DFT results

Calculations on tetragonal RbHf<sub>2</sub>N<sub>3</sub> in I4/mmm, tetragonal with PET-MAD, harmonic, on a structure that the potential relaxed and DFT didn't yield a minimum optical mode frequency at Γ from a machine-learning force field (MLFF, imaginary modes negative) of 120 1/cm, a highest zone-centre mode wavenumber from an ML force field neglecting LO/TO splitting of 758 1/cm, a lowest cell-doubling zone-boundary phonon frequency (MLIP, imaginary modes shown as negative) of 66 1/cm, a wavenumber of the largest imaginary mode from a machine-learned force field (written as negative, 0 if absent) of 0 1/cm, an upper limit of the phonon spectrum predicted by an ML potential of 867 1/cm and an average phonon frequency from a machine-learning interatomic potential of 309 1/cm.

Calculations on trigonal Na<sub>3</sub>O in P-3m1, trigonal with r²SCAN+rVV10, for the best-conducting or the mean polarisation yield a photon energy for an interband contribution of 1 to the imaginary permittivity (light polarized along the best-conducting direction or polarization-averaged) of 1.42 eV and an energy of the first plasmon for the polarisation of highest conductivity or averaged over polarisations of 1.48 eV.

Calculations on NbS2I2 in C2/m with r²SCAN+D3 yield a V/N of 29.0 A^3/atom.

Measurements on Cu2ZnSiTe4 (I-42m) find a band gap of 1.47 eV (tetragonal). Calculations on stannite-type Cu<sub>2</sub>ZnSiTe<sub>4</sub> with HSE06 yield a theoretical min. direct gap of 1.11 eV.

Calculations on defect chalcopyrite HgIn2Te4 in I-4 with r2SCAN yield a formation energy from the elements of -0.41 eV atom⁻¹.

Calculations on monoclinic sodium beryllium phosphate in P2<sub>1</sub>/c, monoclinic with r2SCAN yield a high-frequency dielectric constant ε<sub>∞</sub> of 2.36.

With r2SCAN, we obtain for cubic copper(I) tetracyanoborate in P-43m, cubic a high-frequency dielectric constant ε<sub>∞</sub> of 3.12, a min ω<sub>opt</sub>(Γ) of 83 1/cm and a highest Γ-point phonon frequency including LO–TO splitting of 2315 1/cm.

With r²SCAN+rVV10, we obtain for orthorhombic BaPtS<sub>2</sub> in Cmcm, orthorhombic a formation energy from the elements of -1.41 eV atom⁻¹.

Calculations on orthorhombic rubidium hydroxide in Cmc2<sub>1</sub>, orthorhombic with r²SCAN+rVV10 yield an orientation-averaged dn/dp of 11.83 10⁻³ per GPa, a max. stress optical coefficient (SOC) of 6 per TPa, a maximum M<sub>2</sub> (longitudinal acoustic mode) of 4.95 10⁻¹⁵ s³/kg and a largest Brillouin scattering figure of merit n⁷p²/ρv of 86.4 10⁻⁹ m² s/kg.

With DD-r²SCANH with spin-orbit coupling, we obtain for BaZn3V2O8(OH)2 in R-3m a theoretical E<sub>gap</sub> of 5.84 eV.

With PBEsol, harmonic, we obtain for orthorhombic NbRhGe in Pnma, orthorhombic (element: Ge) a DFT-PBEsol per-axis ⟨u²⟩^(1/2) of Ge at T = 298 K of 0.064 Å.

Calculations on tetragonal Zr<sub>2</sub>Sb in I4/mmm, tetragonal with PBEsol yield a ξ<sub>0</sub> (clean limit) of 196 nm, a λ⟨ω²⟩ of 178 meV², a relative width of the superconducting gap distribution on the Fermi surface of 50 %, a clean-limit London penetration depth of 67 nm and an ω<sub>log</sub> of 14.1 meV.

With Boltzmann equation in PET-MAD, on a structure that the potential relaxed and DFT didn't, we obtain for RuP2 in Pnnm (temperature: 300, grain: 50) a Tr(κ<sub>L</sub>)/3 at 300 K (BTE, ML interatomic potential) of 22.67 W m-1 K-1, a lattice thermal conductivity along the most conductive direction at 300 K from the Boltzmann transport equation with a machine-learned potential of 24.26 W m-1 K-1, a lattice thermal conductivity along the least conductive direction at 300 K (BTE, machine-learned potential) of 20.9 W m-1 K-1, a MLIP-based Boltzmann-transport lattice thermal conductivity anisotropy (highest/lowest direction) at 300 K of 1.16, an average isotopically pure lattice thermal conductivity at 300 K (BTE, machine-learning potential) of 24.01 W m-1 K-1 and a MLIP-predicted mean relative line width of the phonon modes at 300 K from the Peierls-Boltzmann equation of 0.6 %.

With r²SCAN, from the Fermi surface, we obtain for tetragonal Sc<sub>2</sub>ZrSi<sub>2</sub> in P4/mbm, tetragonal a ⟨ħω_p⟩ of 2.72 eV.

With r2SCAN, we obtain for LuReSi in Pnma a spectral width of the hyperbolic region of 0.00 eV, a CIELAB chroma of 3, a perceptual lightness L* of 76, an a* (CIE 1976 L*a*b*) of -2, a colour coordinate b* of 2 and a lowest plasma energy ħω_p over all polarisations of 2.26 eV.

With r2SCAN, we obtain for trigonal Nb<sub>2</sub>SeS<sub>3</sub> in P-3m1, trigonal a V/N of 21.1 A^3/atom.